## 4-layer GaSe with AbbA CaaC BccB CbbC stacking, registry given bottom first, anions in caps
r²SCAN+rVV10 results
remark: not checked against measurements
⟨φ⟩_2 − ⟨φ⟩_1 (layer averages of the electrostatic potential at the atoms, numbered from the lowest layer): 25.4 mV
interlayer electron transfer from layer 1 up to layer 2: -0.70 ×10¹² cm⁻²
⟨φ⟩_3 − ⟨φ⟩_2 (layer averages of the electrostatic potential at the atoms, numbered from the lowest layer): 18.1 mV
interlayer electron transfer from layer 2 up to layer 3: -0.64 ×10¹² cm⁻²
⟨φ⟩_4 − ⟨φ⟩_3 (layer averages of the electrostatic potential at the atoms, numbered from the lowest layer): -7.9 mV
interlayer electron transfer from layer 3 up to layer 4: 0.06 ×10¹² cm⁻²

## 5-layer stack of InSe in AbbA CaaC AbbA BccB CaaC stacking, registry given bottom first, anions in caps
optB86b-vdW results
remark: not checked against measurements
⟨φ⟩_2 − ⟨φ⟩_1 (layer averages of the electrostatic potential at the atoms, numbered from the lowest layer): 31.3 mV
⟨φ⟩_3 − ⟨φ⟩_2 (layer averages of the electrostatic potential at the atoms, numbered from the lowest layer): -6.5 mV
⟨φ⟩_4 − ⟨φ⟩_3 (layer averages of the electrostatic potential at the atoms, numbered from the lowest layer): -9.1 mV
⟨φ⟩_5 − ⟨φ⟩_4 (layer averages of the electrostatic potential at the atoms, numbered from the lowest layer): -27.7 mV

## 6-layer WSe₂ in AbA BcB AbA CaC BcB CaC stacking, registry given bottom first, anions in caps
LDA results
remark: not checked against measurements
⟨φ⟩_2 − ⟨φ⟩_1 (layer averages of the electrostatic potential at the atoms, numbered from the lowest layer): -49.6 mV
⟨φ⟩_3 − ⟨φ⟩_2 (layer averages of the electrostatic potential at the atoms, numbered from the lowest layer): 62.6 mV
⟨φ⟩_4 − ⟨φ⟩_3 (layer averages of the electrostatic potential at the atoms, numbered from the lowest layer): 65.4 mV
⟨φ⟩_5 − ⟨φ⟩_4 (layer averages of the electrostatic potential at the atoms, numbered from the lowest layer): 64.0 mV
⟨φ⟩_6 − ⟨φ⟩_5 (layer averages of the electrostatic potential at the atoms, numbered from the lowest layer): -76.5 mV

## a 6-layer stack of MoS2 in AbA CaC AbA BcB AbA BcB stacking, sites lettered from the bottom, anions in capitals
LDA results
remark: not checked against measurements
⟨φ⟩_2 − ⟨φ⟩_1 (layer averages of the electrostatic potential at the atoms, numbered from the lowest layer): 95.0 mV
⟨φ⟩_3 − ⟨φ⟩_2 (layer averages of the electrostatic potential at the atoms, numbered from the lowest layer): -81.5 mV
⟨φ⟩_4 − ⟨φ⟩_3 (layer averages of the electrostatic potential at the atoms, numbered from the lowest layer): -80.6 mV
⟨φ⟩_5 − ⟨φ⟩_4 (layer averages of the electrostatic potential at the atoms, numbered from the lowest layer): 79.0 mV
⟨φ⟩_6 − ⟨φ⟩_5 (layer averages of the electrostatic potential at the atoms, numbered from the lowest layer): -95.0 mV